Task: estimate the r²SCAN result for ZnAu6Mg (P4/mmm, no. 123).
Answer: density of states at the Fermi level with spin-orbit coupling 0.31 per eV per atom

Q: What does r²SCAN give for Sr3CaBi2O9 (P-1)?
A: The elastic constant C24 is -8.5 GPa, the elastic constant C25 is -2.0 GPa, the elastic constant C26 is -5.0 GPa, the elastic constant C34 is 0.1 GPa, the elastic constant C35 is -4.4 GPa and the elastic constant C36 is -4.0 GPa.